First-principles data

crystal  system  method  calculated occupied-unoccupied gap [eV]  net spin magnetic moment per cell [μB]  highest spin moment of any atom [μB]
α-trigermanium tetranitride  carbon incorporated on the nitrogen sublattice (site 4 of 4), 1 in 16  HSE06@PBE  2.473  1  0.253